{"formula": "monoclinic HfO2", "sg": "P21/c", "case": "interstitial H, charge 0, spin 1/2, about C1 symmetry, nucleus: O with 3 Hf at 2.04 to 2.14 Å and 1 H at 2.20 Å, 2.2 Å from the atom with the most spin", "xc": "r2SCAN on HSE06 geometries", "remark": "this charge is never the stable one; in a test radical the isotropic part was over 25% off the all-electron value", "isotropic hyperfine interaction with the oxygen-17 nucleus [MHz]": -22.8, "¹⁷O dipolar hyperfine coupling T (A∥ = a_iso + 2T) [MHz]": -10.8}
{"formula": "alpha-quartz silica", "sg": "P3_221, trigonal", "case": "gold replacing silicon, charge +1, spin 1, about C1 symmetry, nucleus: O with 2 Si at 1.60 to 1.63 Å, 4.17 Å from the atom with the most spin", "xc": "PBEsol on HSE06 geometries", "isotropic hyperfine interaction with the oxygen-17 nucleus [MHz]": -0.43, "¹⁷O dipolar hyperfine coupling T (A∥ = a_iso + 2T) [MHz]": -4.71, "oxygen-17 quadrupole coupling constant (QCC) [MHz]": -4.41, "net spin within the atom's Voronoi cell [electrons]": 0.057}